Simulation summary

According to HSE06, C₅H₅NO₅S (P2₁2₁2₁, No. 19) has a calculated least direct gap of 6.37 eV and a calculated band gap with spin-orbit coupling of 6.25 eV.